DFT results

| Crystal | Symmetry | Case | Functional | Remark | Substitution energy E_sub [eV] |
|---|---|---|---|---|---|
| titanium aluminum oxide (TiAlO3) | R-3 | Pb at the Ti position, site fraction 1/8 | SevenNet-0 (machine-learned potential) | - | 4.8 |
| HfZrS2Se2 | P-3m1 | As substituting for Se, 1 in 8 | r²SCAN+rVV10 | doubtful: it includes the strain energy of another functional's geometry | 2.3 |
| ordered In0.5Ga1.5O3 | R3 | Ge at the Ga position (site 1 of 3), site fraction 1/12 | MACE-MPA-0 (machine-learned potential) | - | 1.0 |
| moissanite-6H (silicon carbide) | - | P at the C position (site 2 of 3), site fraction 1/24 | GGA-PBE | doubtful | 2.6 |
| anatase-type zirconia | - | Hf at the Zr position, site fraction 1/18 | r²SCAN | doubtful | -0.2 |
| Mo4S7Se | Pm | Cr substituting for Mo (site 3 of 4), 1 in 8 | MACE-MPA-0+D3(BJ) (machine-learned potential) | - | 1.4 |
| HfNbCN | R3m | W at the Nb position, site fraction 1/7 | GGA-PBEsol | - | 1.7 |
| ordered HgSe0.75Te0.25 | P3m1 | Ag at the Hg position (site 1 of 4), site fraction 1/16 | PET-OMat-S (machine-learned potential) | - | 0.3 |
| Li3Au | Fm-3m | Mg substituting for Li (next to 8 Li), 1 in 24 | PET-OMAD-S (machine-learned potential) | - | -0.1 |
| VTaC2 | R-3m | W substituting for Ta, 1 in 7 | r²SCAN | doubtful: it includes the strain energy of another functional's geometry | 1.7 |
| NbMoSSe3 | P3m1 | P at the S position (next to 3 Nb), site fraction 1/6 | PBE+D3(BJ) | - | 2.0 |
| PbS2 | I4/mcm | Br substituting for S, 1 in 16 | GGA-PBEsol | doubtful | 0.2 |